{"formula": "Ca2InN(001) slab", "sg": "Cmcm", "case": "t_film = 10.0 Å", "xc": "PET-OMat-S (machine-learned potential)", "surface energy [J/m²]": 0.53}